With r2SCAN+U+rVV10, we obtain for sodium copper mercury chloride (NaCu2HgCl6) in C2/c a net spin moment of 0.10 μB per atom.